Formula	Method	Br-H distance (broken bond, in the product) [Å]	Br-H Mayer bond order (broken bond, in the product)	Ir-Br distance (new bond in the product) [Å]	Ir-Br Mayer bond order (new bond in the product)	Ir-H distance (new bond in the product) [Å]	Ir-H Mayer bond order (new bond in the product)
gas-phase oxidative addition Ir(MeCp) + HBr → IrH(MeCp)Br	ωB97X-D3(BJ)	2.81	0.00	2.39	0.92	1.60	0.93